First-principles data

Compound	Case	Method	Remark	Energy relative to adsorbed B [eV]
subsurface interstitial B under the Si-terminated PtSi(011) surface	axes b < a < c, 1.3 B atoms/nm², most stable site 2.37 to 4.73 Å deep	RPBE on rescaled rev-vdW-DF2 geometries	the same calculation in rev-vdW-DF2 missed its lab check on pure metals; a host atom moved far off its site; reference state: metastable, as a structure with a displaced host atom lies lower	0.82